According to PBEsol+D3(BJ), cadmium bromide (CdBr$_2$) in P$\bar{3}$m1 (remark: doubtful: it includes the strain energy of another functional's geometry) has an energy of formation of -1.09 eV per atom. As measured, CdBr2 (R-3m) has a formation enthalpy of -75.8 kcal/mol (298 K).

At the MACE-MPA-0 (machine-learned potential) level, PbCdSSe in R3m shows an energy of formation of -0.52 eV per atom.

At the PET-OMat-S (machine-learned potential) level, TiCuRu$_2$ in R3m shows an energy of formation of 0.13 eV per atom.

According to rVV10, zirconium diselenide (ZrSe$_2$) in P4$_2$/nmc has an energy of formation of -1.07 eV per atom.

At the BLYP level, HfNbSi$_4$ in Amm2 (remark: doubtful: it includes the strain energy of another functional's geometry) shows an energy of formation of -0.16 eV per atom.

At the DFT (PBEsol) level, HfVO4 in I-4m2 (started as I-4m2) shows an energy of formation of -2.96 eV per atom.

According to DFT (PBEsol), BaSrRuTiO6 in P42/mmc (remark: doubtful: it includes the strain energy of another functional's geometry) has an energy of formation of -2.79 eV per atom.

At the SCAN level, Ga$_2$Al$_4$PAs$_5$ in P3m1 (remark: doubtful: it includes the strain energy of another functional's geometry) shows an energy of formation of -0.54 eV per atom.

According to r2SCAN+SOC, Pt7Li in Fm-3m has an energy of formation of -0.25 eV per atom.

According to SCAN, Y4O3S3 in P2/m (remark: doubtful: it includes the strain energy of another functional's geometry) has an energy of formation of -2.93 eV per atom.

At the DFT (PBEsol) level, IrRu$_3$O$_8$ in Cmmm shows an energy of formation of -1.08 eV per atom.

At the PET-MAD-S 1.6 (machine-learned potential) level, Pb$_2$SSe in P4/mmm (remark: doubtful: it includes the strain energy of another functional's geometry) shows an energy of formation of -0.68 eV per atom.